Simulation summary

formula, symmetry, theory, remark, "normalized volume derivative of the magnetic moment, (V/M)(dM/dV)", bulk modulus [GPa], experiment
Ti6PdBi, "Pm-3, cubic", r2SCAN, -, 12.2, 115, -
Ba8CuAu2, "C2/m, monoclinic", r2SCAN, -, -0.31, 13.2, -
ordered Ba0.5Sr0.25Ca0.25, "F-43m, cubic", r2SCAN, -, 0.43, 11.1, -
La2Zn3Sn, Fmmm, r2SCAN, -, 0.33, 59.9, -
CaFe2(P2O7)2, "P-1, triclinic", r2SCAN+U, -, 0.00, 70.7, -
monoclinic europium(III) molybdate, -, r2SCAN, -, 0.11, 62.4, -
nickel, "P63/mmc, hexagonal", r2SCAN, -, 0.54, 199, Ni (phase not stated): bulk modulus = 187.2 GPa (80 K)
Ti2CrB2, "P4/mbm, tetragonal", r2SCAN, -, 2.92, 207, -
Ti6Zn2CN, "Fm-3m, cubic", r2SCAN, -, 1.02, 166, -
Rb3Mn2Cl7, "I4/mmm, tetragonal", r2SCAN+U+rVV10, -, 0.09, 29.0, -
Fe2Rh3Ir3, "Pmmm, orthorhombic", r2SCAN, -, 0.68, 274, -
Y2CuGe2, "C2/m, monoclinic", r2SCAN, -, -0.30, 91.3, -
TiV3Sb2(PO4)6, "P1, triclinic", r2SCAN+U, -, 0.05, 76.0, -
TiPdZn, "I4mm, tetragonal", r2SCAN, -, 2.30, 147, -
TaNbVW, "F-43m, cubic", r2SCAN, -, 3.19, 190, -
ScCo2B2C, "I4/mmm, tetragonal", r2SCAN, -, 2.72, 212, -
V4MoMn, P4/mmm, r2SCAN, -, 6.51, 127, -
VFe8, "I4/mmm, tetragonal", r2SCAN, -, 0.90, 160, -
Mn2CuAl3, "Cmmm, orthorhombic", r2SCAN, -, 1.10, 110, -
Dy12Mn5C15, P-62m, r2SCAN, 4f moments left out, 3.98, 121, -
VCr2Pd9, P4/mmm, r2SCAN, -, 0.88, 170, -
La7Cu3, P63mc, r2SCAN, -, 1.12, 35.4, -
Ni9ZnSn2, "P4/mmm, tetragonal", r2SCAN, -, 1.41, 187, -
Sr6IrBi2, "P-62m, hexagonal", r2SCAN+rVV10, -, 1.93, 33.1, -